Formula	Space group	Case	Method	Result
VMoGe4	Pmc21	-	rSCAN	cell volume per atom 15.4 Å^3/atom
trigonal Cd3 S2 Se1	P3m1, #156	under biaxial strain of -0.75% in the (0001) plane	DFT-PBE	calculated lowest direct bandgap 0.627 eV